Calculated properties

* BiIn2Te3, (10-10) surface slab, roughly 8 Å in thickness, corresponding to a {211} face of the cubic parent: MS2 (remark: doubtful) D(E) averaged from about 0.2 eV below to about 0.2 eV above EF 0.450 states/eV per atom